Sn₃Ir₃Ru₃In₂Mg (space group Imm2, orthorhombic)
functional: DFT (PBEsol)
longitudinal acoustic velocity (polycrystalline average): 4.889 km/s
aggregate shear-wave velocity VS: 2.568 km/s
elastic-constant Debye temperature TD: 338.8 K

CsRbK2Zn2O4 (space group Amm2)
functional: DSH+SOC
calculated energy band gap: 5.13 eV